Computed values

Crystal  Space group  Theory  Remark  Excess enthalpy over a mechanical mixture of Pm Sn3GeSi2N8 and Pm Zr3GeSi2N8 [meV/atom]
Sn2ZrGeSi2N8  Pm, monoclinic  PBEsol  doubtful: the cell and its end members may not have kept one structure  0.409
ordered ZrSn0.5Ge0.5SiN4  Pm, monoclinic  LDA  doubtful: the cell and its end members may not have kept one structure  -2.109